Simulation summary

## near-interface Si dangling bond backed by three Si, HfO2 on Si(001), 0.6 Å into the Si from interface 1, the upper (001) face of Si against HfO2, total charge 0, reaction: Si• + H2O → Si-OH + H
RPBE + transition-state theory with a kT/h prefactor results
remark: one path at one site in one model; the released atom ends up bonded, not free; an end point may not be fully relaxed; more than one step, with one saddle converged; not checked against measurements
log10 k_f (k_f in s⁻¹, ZPE-corrected) at 125 °C: -0.9
log10 k_f (k_f in s⁻¹, ZPE-corrected) at 400 °C: 5.0
log10 of the reverse-reaction rate per second with zero-point vibrational energy correction, 125 °C: -1.7
log10 of the reverse-reaction rate per second with zero-point vibrational energy correction, 400 °C: 4.5

## a Si dangling bond (backed by two Si and one O) near the interface of SiO2 on Si0.75Ge0.25(001) strained to Si, 0.7 Å into the Si0.75Ge0.25 from interface 2, total charge 0, reaction: Si• + H2 → Si-H + H
RPBE + transition-state theory with a kT/h prefactor results
remark: one path at one site in one model; the released atom ends up bonded, not free; the same calculation in HSE06 missed its lab check
log10 k_f (k_f in s⁻¹, ZPE-corrected) at 125 °C: 10.0
log10 k_f (k_f in s⁻¹, ZPE-corrected) at 400 °C: 11.4
log10 of the reverse-reaction rate per second with zero-point vibrational energy correction, 125 °C: 9.5
log10 of the reverse-reaction rate per second with zero-point vibrational energy correction, 400 °C: 11.1